First-principles data

| crystal | system | functional | remark | Rice-Wang embrittlement energy per solute atom, signed negative for embrittlers and positive for cohesion enhancers, solute at its lowest-energy site on either fracture surface [eV] | solute-induced change in work of separation, with the solute at its most stable site on either fracture surface [J/m²] |
|---|---|---|---|---|---|
| Rh at the bcc Mo Σ13 (431)[-111] symmetric tilt boundary | 1.01 nm² per solute atom | DFT (r2SCAN) | only its sign was checked against measurements | -0.28 | -0.04 |